DFT results

| compound | symmetry | theory | result | experiment |
|---|---|---|---|---|
| BaYGaS4 | P21/m | r²SCAN+rVV10 shifted to the HSE06 gap | b-axis refractive index at 589 nm 2.39; real part of the refractive index at 589 nm with the electric field 51° off the a axis 2.41; n (λ = 589 nm, E at 33° to c) 2.47 | - |
| LiAuBr4 | P21/c | r²SCAN+rVV10 shifted to the HSE06 gap | b-axis refractive index at 589 nm 2.63; n (λ = 589 nm, E at 9° to c) 2.97; n (λ = 589 nm, E nearly ⊥ bc) 3.30 | - |
| Ca2H3Br | P-3m1 | r²SCAN shifted to the HSE06 gap | refractive index at 589 nm (E ⊥ c) 2.25; refractive index along the c axis at 589 nm 2.08 | - |
| Gd2Ti2O7 | Cmc21 | r²SCAN shifted to the HSE06 gap | refractive index along the a axis at 589 nm 2.20; b-axis refractive index at 589 nm 2.21; refractive index along the c axis at 589 nm 2.20 | Gd2Ti2O7 (Fd-3m): refractive index 2.34 (film, approximate) |
| Ag3PdSc3O8 | C2/m | r²SCAN shifted to the HSE06 gap | n (λ = 589 nm, E at 21° to c) 2.33; real part of the refractive index at 589 nm with the electric field 13° off the a axis 2.48; b-axis refractive index at 589 nm 2.51 | - |
| KNaAgCl3 | P21/m | r²SCAN+rVV10 shifted to the HSE06 gap | n (λ = 589 nm, E at 37° to c) 1.71; b-axis refractive index at 589 nm 1.72; real part of the refractive index at 589 nm with the electric field 20° off the a axis 1.73 | - |
| Al2SnSe4 | Cccm | r²SCAN+rVV10 shifted to the HSE06 gap | refractive index along the a axis at 589 nm 3.05; b-axis refractive index at 589 nm 3.35; refractive index along the c axis at 589 nm 3.22 | - |
| BaNiScS3 | P-1 | r²SCAN shifted to the HSE06 gap | real part of the refractive index at 589 nm with the electric field 34° off the a axis 1.81; index of refraction at 33° to the b-axis for a wavelength of 589 nm 2.62; real part of the refractive index at 589 nm with the electric field 56° off the a axis 3.10 | - |
| Pb2P2S6 | P21/c | r²SCAN shifted to the HSE06 gap + spin-orbit coupling | b-axis refractive index at 589 nm 2.98; real part of the refractive index at 589 nm with the electric field 20° off the a axis 2.99; n (λ = 589 nm, E at 14° to c) 3.05 | - |
| TlHfPS5 | P-1 | r²SCAN+rVV10 shifted to the HSE06 gap | real part of the refractive index at 589 nm with the electric field 9° off the a axis 2.47; n (λ = 589 nm, E at 17° to c) 2.60; RI (λ = 589 nm, close to the ac-plane normal) 2.65 | - |
| TlHgO | C2/m | r²SCAN+rVV10 shifted to the HSE06 gap | b-axis refractive index at 589 nm 3.28; n (λ = 589 nm, E at 11° to c) 3.47; real part of the refractive index at 589 nm with the electric field 13° off the a axis 3.51 | - |
| C20H14ClNO3 | P-1 | r²SCAN+rVV10 shifted to the HSE06 gap | index of refraction at 50° to the b-axis for a wavelength of 589 nm 1.67; real part of the refractive index at 589 nm with the electric field 35° off the a axis 1.98; n (λ = 589 nm, E at 32° to c) 2.24 | - |